First-principles data

Crystal; Theory; Remark; Al–C distance in the transition state, breaking bond [Å]; ν‡ (magnitude of the imaginary frequency, fixed slab) [cm-1]; Bader charge on the adsorbate in the transition state (net) [e]; E_ZPE(TS) − E_ZPE(IS) [eV]
the reaction Al(EtCp)I* → AlI* + (EtCp)* on Al-terminated NiAl(100); rev-vdW-DF2; the barrier may be far too high, as the path may not begin at the reactant's lowest pose; 2.20; 78; -1.70; -0.02
surface reaction Al(CH3)2ClI* → Al(CH3)ClI* + CH3* on θ-phase CuAl2(101) (Al/Cu termination); rev-vdW-DF2; an earlier saddle may be higher; 3.63; 21; -0.73; -0.01